wurtzite gallium nitride (space group P6_3mc), Mn-N pair (Mn_Ga–N_i), defect charge -1, Cs point symmetry | HSE06 at r²SCAN's lattice | d(N–N) at the defect 1.405 Å